Calculated properties

## KOsCl6 [R-3]
r2SCAN+rVV10 results
site-averaged Os spin moment (incl. induced contributions): 3 μB

## SrLaMnNbO6 [Pc]
r2SCAN+U shifted to the HSE06 gap results
long-wavelength refractive index: 2.12
ε_∞: 4.51
589 nm refractive index: 2.19
optical birefringence (λ → ∞): 0.020
birefringence Δn at 589 nm: 0.021
reciprocal dispersive power: 22

## CeSc(BO3)2 [R-3]
r2SCAN+U results
2p orbital population per B atom (occupied states): 1.0
B 2p-band center vs. VBM (occupied states): -6.53 eV
2p orbital population per O atom (occupied states): 4.9
O 2p-band center vs. VBM (occupied states): -4.84 eV

## Y4Ge2N [I4/mmm]
r2SCAN results
stiffness matrix element C11: 189 GPa
stiffness matrix element C12: 29.3 GPa
stiffness matrix element C13: 51.1 GPa
stiffness matrix element C33: 158 GPa
stiffness matrix element C44: 40.9 GPa
stiffness matrix element C66: 56.0 GPa